{"formula": "bare (0001) face of ruthenium", "case": "reaction HfI4 → HfI3* + I* at a full inhibitor layer of acetylacetone (enol) (bound by Hacac → C5H7O2* + ½ H2; 2.5 per nm²), 10 Pa gas pressure, 1.57 nm² cell", "xc": "transition-state theory on r²SCAN+rVV10", "remark": "not checked against measurements; from a constrained structure, not a true saddle; other bonds change too; the inhibitors move aside, over an unknown barrier; with estimated vibrations", "log10 of the reverse rate constant in s⁻¹ (250 °C)": 11.7}
{"formula": "amorphous SiO2 with 4.1 OH per nm²", "case": "surface O atom (bonded to Si, and to Hf of the adsorbate; accepting an H bond from O; 0.6 Å below the adsorbate-free surface's top heavy atom) beside the adsorbed product of the step O-H* + O-Hf(NEtMe)3* → (O)2Hf(NEtMe)2* + HNEtMe (earlier: Hf(NEtMe)4 binds at O-H and loses NEtMe as HNEtMe), coverage 0.69 per nm²", "xc": "r²SCAN ΔSCF on r²SCAN+rVV10 geometries", "remark": "its lab check passed, but had no case like this; one small patch, and a learned potential made the glass; the surface is metastable, as it has a lower form; the product may have lower forms", "core-level O 1s binding energy (from the vacuum level of the adsorbate-free surface, calibrated to one measured line) [eV]": 537.14, "core-level O 1s binding-energy shift (relative to the substrate's own line) [eV]": -1.06, "initial-state part of the O 1s shift (relative to the substrate's own line) [eV]": -0.45, "final-state (screening) part of the O 1s shift (relative to the substrate's own line) [eV]": -0.61}
{"formula": "ZnInGaO4", "sg": "R3m", "case": "Fe on Zn's site, ordered model, charge +1, 5 unpaired electrons, no free-carrier scattering, 1e20 defects/cm³, averaged over directions", "xc": "r²SCAN + T-matrix and Boltzmann transport", "remark": "this method missed its lab check on dopants that give free carriers; the defect's scattering is probably a little low; leaves out scattering by the defect's spin or reorientation; the real, disordered material conducts heat much less well", "lattice thermal conductivity at 200 K [W/(m K)]": 40.8, "lattice thermal conductivity at 400 K [W/(m K)]": 16.7, "lattice thermal conductivity at 600 K [W/(m K)]": 10.6}
{"formula": "diamond cubic elemental silicon", "case": "substitutional O impurity (OSi), neutral, off-site O, vacancy–interstitial-like, defect concentration 1×10²⁰ cm⁻³", "xc": "r²SCAN + T-matrix and Boltzmann transport", "remark": "this method missed its lab check", "lattice thermal conductivity at 200 K [W/(m K)]": 69.0, "lattice thermal conductivity at 400 K [W/(m K)]": 42.6, "lattice thermal conductivity at 600 K [W/(m K)]": 32.3}
{"formula": "cubic Rh (elemental rhodium)", "sg": "Fm-3m, #225", "case": "(221) slab, unreconstructed (111) vicinal", "measured": "Rh (Fm-3m): work function 4.98 eV (thermionic emission)", "xc": "r²SCAN+rVV10 on rescaled PBEsol geometries", "remark": "not checked against measurements; run without spin, though a magnetic state lies lower", "work function [eV]": 4.88}
{"formula": "Mo(321) with adsorbed Mo(C6H6)2", "xc": "rev-vdW-DF2", "remark": "this method missed its lab check on binding energies", "harmonic free energy of adsorption at 10 Pa (200 °C) [eV]": -3.69, "harmonic free energy of adsorption at 10 Pa (300 °C) [eV]": -3.43, "harmonic free energy of adsorption at 10 Pa (400 °C) [eV]": -3.17}
{"formula": "the reaction CH3N(CH3)CH2CN(CH)CH3* → CH3N(CH2)CH2CN(CH)CH3* + H* on Al/Co-terminated CoAl(110)", "xc": "optB88-vdW//rev-vdW-DF2", "remark": "the same calculation in rev-vdW-DF2 missed its lab check", "activation barrier from the adsorbed reactant [eV]": 0.78}
{"formula": "amorphous Si3N4 surface with 4.3 NH2 nm⁻² and 4.3 NH nm⁻²", "case": "reaction APTES → C9H22NO3Si* + H* (by N-H scission, opening one of the surface's Si-N bonds; APTES = (3-aminopropyl)triethoxysilane), 1.16 nm² of surface per supercell", "xc": "rev-vdW-DF2//r²SCAN+rVV10", "remark": "r2SCAN+rVV10 missed its lab check on barriers; crowded by its periodic images; its edge-sharing tetrahedra may be unusually reactive; one patch of a glass that a learned potential made; the slab has a lower form", "activation barrier (from the adsorbed state) [eV]": 1.32, "transition-state energy (relative to the separated reactants) [eV]": 0.07}
{"formula": "isolated neutral Co–Y atom pair", "case": "lowest-lying state found, classical elastic scattering, repulsive part of the interaction, vs. relative kinetic energy", "xc": "scalar-relativistic CCSD(T)", "remark": "not checked against measurements; less sure, as one determinant describes the pair poorly", "momentum-transfer cross section (at 100 eV) [Å²]": 3.57, "momentum-transfer cross section (at 300 eV) [Å²]": 2.33, "momentum-transfer cross section (at 1000 eV) [Å²]": 1.35, "momentum-transfer cross section (at 3000 eV) [Å²]": 0.701}
{"formula": "α-aluminum(III) oxide", "case": "Co substitutional on Al (CoAl), most stable configuration of each charge state", "xc": "r2SCAN", "remark": "the supercell may bias an open shell's anisotropy; not checked against measurements", "lowest principal value of the elastic dipole (positive if it expands the crystal) (charge -1, Fermi level at the valence band top) [eV]": 2.3, "middle principal value of the elastic dipole (positive if it expands the crystal) (charge -1, Fermi level at the valence band top) [eV]": 12.4, "highest principal value of the elastic dipole (positive if it expands the crystal) (charge -1, Fermi level at the valence band top) [eV]": 12.4}
{"formula": "gaseous Fe(CO)3(NH3)", "case": "name: amminetricarbonyliron", "xc": "binary-encounter-Bethe (BEB) theory on Hartree-Fock orbitals with an ωB97M-V threshold", "remark": "not checked against measurements; Hartree-Fock's electronic state may differ from DFT's", "total electron-impact ionization cross section at 50 eV [Å²]": 12.2, "total electron-impact ionization cross section at 70 eV [Å²]": 13.7, "total electron-impact ionization cross section at 100 eV [Å²]": 14.1, "total electron-impact ionization cross section at 200 eV [Å²]": 12.2, "total electron-impact ionization cross section at 500 eV [Å²]": 7.77, "total electron-impact ionization cross section at 1000 eV [Å²]": 4.88}
{"formula": "an interstitial N2 molecule in amorphous In-Zn oxide (In:Zn = 1:1)", "case": "at a site beside a void where it rests at charge 0 as an N2 molecule, with N bonded to Zn at 2.22 Å, and N bonded to no metal, Fermi level at the conduction band minimum, against N2 gas", "xc": "DD-PBE0", "remark": "a learned potential made the glass; not checked against measurements; without dispersion; one site in one model", "formation energy (charge 0) [eV]": 1.74}
{"formula": "a-HfO2 (6.7 OH/nm²)", "case": "reaction SiMe3(OMe) → SiMe3* + OMe* (with further changes of bonds; SiMe3(OMe) = methoxytrimethylsilane), 1.19 nm² of surface per supercell", "xc": "r²SCAN+rVV10", "remark": "one patch of a glass that a learned potential made; other bonds change too", "length of the new Si-O bond in the product [Å]": 1.64, "length of the new O-Hf bond in the product [Å]": 2.31}
{"formula": "Y,H-codoped polar orthorhombic Hf0.5Zr0.5O2 (Pca2₁) with Y on 3.12% of cation sites and H on 1.56% of anion sites", "case": "relaxed lattice parameters and positions (zero stress), one Zr16Hf15YO63H SQS, no configurational averaging", "xc": "r²SCAN+rVV10", "effective coordination number of Y": 6.9, "mean bond length of Y [Å]": 2.250, "effective coordination number of Hf": 6.8, "mean bond length of Hf [Å]": 2.132, "effective coordination number of Zr": 6.7, "mean bond length of Zr [Å]": 2.144}
{"formula": "wurtzite gallium mononitride", "case": "As substitutional on N (AsN), total magnetic moment 1 μB for q = +1 and 0 μB for q = 0", "xc": "DD-r²SCAN", "mass-weighted displacement ΔQ between the charge states (+1/0) [amu^½ Å]": 1.40, "largest displacement of an atom between the charge states (+1/0) [Å]": 0.08}
{"formula": "[Co(NH3)5(H2O)]²⁺ + NH3 ⇌ [Co(NH3)6]²⁺ + H2O in water", "xc": "ωB97M-V/SMD//B3LYP-D4 with no outer waters", "remark": "this method missed its lab check; the method's mean absolute error on like measurements is 8.1 log units", "log10 of the binding constant at 25 °C": 1.7, "standard Gibbs energy of reaction at 25 °C [kJ/mol]": -9.5}